Computed values

clean (0001) facet of Ru, (cyclopentadienyl)tris(dimethylamido)hafnium adsorbed on a full inhibitor layer of butyl(dimethylamino)dimethylsilane (bound by SiMe2(nBu)(NMe2) → SiC8H20N* + ½ H2; 1.9 per nm²), less one molecule per cell,, supercell area of 1.57 nm² by r²SCAN+rVV10 (remark: not checked against measurements) -> molecular adsorption energy (negative if bound) -1.96 eV
NH2- and H-passivated Si(100)-(2×1) with one of each on every dimer and the NH2 groups lined up on a single side of the row, reaction Si-H* + RuCp2 → Si-Ru(C5H5)* + CpH (RuCp2 = bis(cyclopentadienyl)ruthenium), supercell area of 1.18 nm² by r²SCAN+rVV10 (remark: this method missed its lab check on barriers) -> activation barrier (from the adsorbed state) 2.29 eV, transition-state energy (relative to the separated reactants) 1.61 eV
clean (110) facet of W, reaction Ta(NtBu)(NMe2)3 → C10H26N4Ta* + H* (by C-H scission; Ta(NtBu)(NMe2)3 = (tert-butylimido)tris(dimethylamido)tantalum) at a full inhibitor layer of aniline (bound by aniline → C6H6N* + ½ H2; 2.7 per nm²), less one molecule per cell,, 1.48 nm² surface unit cell, gas-phase pressure of 10 Pa by transition-state theory on rev-vdW-DF2//r²SCAN+rVV10 (remark: not checked against measurements; with estimated vibrations) -> log10 of the reverse rate constant in s⁻¹ (250 °C) 5.0, log10 of the reaction probability per collision (250 °C) -6.4
hydroxylated m-HfO2(-111) (2.3 terminal OH/nm², 2.3 bridging OH/nm²), HfCl4 adsorbed on a full inhibitor layer of butanethiol (bound by BuSH + OH* → C4H9S* + H2O; 3.8 per nm²), less one molecule per cell,, 1.31 nm² surface unit cell, gas-phase pressure of 10 Pa by transition-state theory on r²SCAN+rVV10 (remark: not checked against measurements; with estimated vibrations) -> log10 of the equilibrium fractional coverage by the intact molecule, ignoring reactions (250 °C) 0.0
α-cristobalite SiO2(101) with 4.9 Cl per nm², reaction RuO4 → RuO4 (which only trades O with the surface, and is left with no bond to it), 1.63 nm² cell, gas at 10 Pa by transition-state theory on optB88-vdW//r²SCAN+rVV10 (remark: r2SCAN+rVV10 missed its lab check on sticking probabilities; a product has no bond to the surface, and might desorb; other bonds change too; with estimated vibrations) -> log10 of the net rate per site in s⁻¹, ignoring competing reactions (150 °C) -28.1, log10 of the net rate per site in s⁻¹, ignoring competing reactions (250 °C) -22.7, log10 of the net rate per site in s⁻¹, ignoring competing reactions (350 °C) -19.0, log10 of the net rate per site in s⁻¹, ignoring competing reactions (450 °C) -16.3
a-Si3N4 with an areal density of 4.3 per nm² for NH2 and 4.3 per nm² for NH, reaction N-H* + HfCl4 → N-HfCl3* + HCl at a full inhibitor layer of (3-aminopropyl)triethoxysilane (bound by APTES → SiC9H22NO3* + H*; 1.7 per nm²), less one molecule per cell,, supercell area of 1.16 nm² by rev-vdW-DF2//r²SCAN+rVV10 (remark: not checked against measurements; its edge-sharing tetrahedra may be unusually reactive; one patch of a glass that a learned potential made; the slab has a lower form) -> reaction energy (from the separated reactants to the adsorbed products) -1.47 eV
GaN(0001) with 3/4 ML OH and 1/4 ML H2O on the top-layer Ga atoms, reaction MoCl5 → MoCl5* (in which the surface's O-H bond parts), 1.05 nm² surface unit cell, gas-phase pressure of 10 Pa by transition-state theory on rev-vdW-DF2//r²SCAN+rVV10 (remark: this method missed its lab check on sticking probabilities; a lower, reacted state exists; from a constrained structure, not a true saddle; includes a surface proton's move; the polar slab has an unscreened field; the product can fall back, so it assumes a further step that takes 1 s; the slab has a lower form; with estimated vibrations) -> log10 of the net rate per site in s⁻¹, ignoring competing reactions (150 °C) -5.0, log10 of the net rate per site in s⁻¹, ignoring competing reactions (250 °C) -4.3, log10 of the net rate per site in s⁻¹, ignoring competing reactions (350 °C) -5.9, log10 of the net rate per site in s⁻¹, ignoring competing reactions (450 °C) -7.3
bare TiN(100), MoCl5 adsorbed on a full inhibitor layer of p-toluidine (bound by toluidine → C7H8N* + ½ H2; 5.6 per nm²), less one molecule per cell,, 1.78 nm² cell by transition-state theory on rev-vdW-DF2//r²SCAN+rVV10 (remark: not checked against measurements; each molecule is taken to wait as the bound ion; the adsorbed precursor is ionized, so this holds only at about one per cell; with estimated vibrations) -> Arrhenius activation energy of molecular desorption (400 °C) 0.95 eV, log10 of the rate constant of molecular desorption in s⁻¹ (250 °C) 7.6, log10 of the rate constant of molecular desorption in s⁻¹ (400 °C) 9.7, log10 of the rate constant of molecular desorption in s⁻¹ (550 °C) 11.0